First-principles data

optB88-vdW run on KH2PO3S (space group Cm, no. 8), +0.5% (010) biaxial strain (remark: doubtful) finished: hole effective mass (harmonic mean over directions) = 6.189 m_0
DFT-PBE run on HfMoN2 (space group Imm2), -1.5% uniaxial strain along [100], other dimensions held finished: density of states within about 0.2 eV of the Fermi energy = 0.358 states/eV per atom, total energy per atom referenced to zero strain = 4.040 meV atom⁻¹, uniaxial stress (tension positive) = -7.350 GPa
DFT (LDA) run on germanium monosulfide, nanosheet, uniaxial strain of +2.4% in the sheet plane, transverse to the shortest primitive vector finished: total energy per atom referenced to zero strain = 0.584 meV atom⁻¹, uniaxial stress (tension positive) = 0.202 N/m
PBE+D3(BJ) run on ZnMgO2 (space group P3m1, no. 156), uniaxially strained by -3% along [0001] finished: total energy per atom referenced to zero strain = 3.437 meV atom⁻¹, uniaxial stress (tension positive) = -2.599 GPa